Simulation summary

Task: estimate the ωB97M-V//PBE0-D3(BJ) result for the gas-phase reaction Ta(NtBu)(NEtMe)3 → Ta(NtBu)(NHMe)(NEtMe)2 + C2H4 (remark: not checked against measurements).
Answer: molar enthalpy of reaction, Δ_rH_m, at 298 K 82.4 kJ mol⁻¹, Gibbs energy change on reaction at 298 K and 1 bar 30 kJ mol⁻¹, Gibbs energy change on reaction at 500 K and 1 bar -7 kJ mol⁻¹ and Gibbs energy change on reaction at 700 K and 1 bar -43 kJ mol⁻¹

Q: What does HSE06 give for a threefold-coordinated Ge atom with one dangling bond and three Ge neighbours, near the interface between Al2O3 and Ge(001) (0.6 Å into the Ge from interface 2, the lower (001) face of Ge against Al2O3, total charge +1, reaction: Ge-H + H on an anion → bare Ge + H2) (remark: one path at one site in one model; the path dips below its start; the reactants have a lower arrangement; not checked against measurements)?
A: The E_rel of the initial state (ref. neutral DB alone, H2(g) and one hole at the Ge VB edge) is -1.72 eV.

Task: estimate the HSE06 result for chromium incorporated on the gallium sublattice (Cr_Ga) in InGaZnO4 (P2/m, monoclinic) (ordered cation sublattice, most stable configuration taken separately for each charge state) (remark: the supercell may bias an open shell's anisotropy; not checked against measurements).
Answer: lowest of the three principal elastic dipole components, charge +2, Fermi level pinned to the VBM (positive = lattice dilation) -1.6 eV, middle of the three eigenvalues of the elastic dipole P, charge state q = +2, Fermi level pinned at the VBM, P > 0 for expansion 3.3 eV and elastic dipole tensor, max. principal value (q = +2, EF at VBM, > 0 for expansion) 9.0 eV

Q: What does HSE06+rVV10 on r2SCAN+rVV10 geometries give for free-standing monolayer 1H-MoS2 with two neighbouring S vacancies in the upper face (79-atom periodic supercell)?
A: The highest filled level relative to the vacuum (upper face) is -6.29 eV and the lowest empty level relative to the vacuum (upper face) is -4.82 eV.

Q: What does r2SCAN+rVV10 on rev-vdW-DF2 geometries give for an ordered monolayer of the amine C6H7N (R-NH2 → RNH2*, R = phenyl) on bare Mo(110) (4.09 molecules per nm², 2 per cell) (remark: this kind of calculation missed its lab check; such changes were mostly too negative)?
A: The work function difference (coated minus uncoated) is -1.96 eV.

Q: What does PBEsol + Landauer transport give for the Σ35 (513)[11-2] symmetric tilt grain boundary in bcc Ta (remark: the same calculation in r2SCAN missed its lab check; may depend on the cell's size)?
A: The specific resistance is 0.944 fΩ m², the electron reflection coefficient R (mean) is 62.6 % and the area-normalized Landauer conductance is 0.6635 ×10¹⁵ S/m².

Q: What does ωB97X-D3(BJ) give for gaseous InMe3(PMe3) (name: trimethyl(trimethylphosphine)indium)?
A: The indium–carbon distance (centre to ligand) is 2.175 angstrom, the interatomic distance d(In-P) is 2.648 angstrom, the angle C-In-C is 118 deg and the angle C-In-P is 98 deg.

Task: estimate the rev-vdW-DF2 result for the reaction Ir(MeCp)(chd)(g) → Ir(s) + 33/4 C(s) + 15/4 CH4(g) (chd: 1,3-cyclohexadiene) (remark: this method missed its lab check, putting depositions too far uphill).
Answer: ΔE_elec of reaction -5.45 eV, reaction free energy ΔG(T = 200 °C, pi = 1 bar for each gas) -7.22 eV, reaction free energy ΔG(T = 300 °C, pi = 1 bar for each gas) -7.55 eV and reaction free energy ΔG(T = 400 °C, pi = 1 bar for each gas) -7.87 eV